Simulation summary

Formula; Symmetry; Method; Result
ordered Cd₀.₅Hg₀.₅Se; R3m; GGA-PBE; lowest Γ-point phonon frequency excluding acoustic modes (imaginary reported as negative) 26.34 cm⁻¹
AlBNAs; P-6m2; PET-MAD-S 1.6+D3(BJ) (machine-learned potential); bulk modulus K 78 GPa